First-principles data

When substitutional arsenic on the nitrogen site (As_N) in RuCd2C6N6 in P-31m (1 in 18) is calculated with vdW-DF3-opt1 (remark: doubtful: it includes the strain energy of another functional's geometry), the ΔE_sub is 3.29 eV.

We ran PET-OMAD-S+D3(BJ) (machine-learned potential) on ordered GaTe0.375Se0.625 in Cm and found that its minimum optical phonon frequency ω_min at the Γ point (imaginary modes negative) is 39.62 1/cm.